{"formula": "a-InGaZnO4 surface, no adsorbates", "case": "etch step CHF3(g) → CHF2 (on 1 O) + F (on 1 Ga) (CHF3 breaking its C-F bond), in-plane supercell area: 1.16 nm2", "xc": "r²SCAN+rVV10", "remark": "one patch of a glass that a learned potential made", "net Bader charge on the reacting O atom at the saddle point [e]": -1.23, "net Bader charge on the reacting Ga atom at the saddle point [e]": 1.99, "net Bader charge on the reacting C atom at the saddle point [e]": 1.71, "net Bader charge on the reacting F atom at the saddle point [e]": -0.74}
{"formula": "alpha-quartz SiO2", "case": "carbon-germanium pair (C_O–Ge_Si), charge 0, C1 symmetry, local vibrational mode: the only one, an asymmetric Si-C-Ge stretch, in a phonon gap", "xc": "DFT (r2SCAN)", "remark": "its lab check passed, but had no case like this", "¹²C→¹³C isotope shift of the harmonic frequency for the defect's C atom [cm^-1]": -28.4}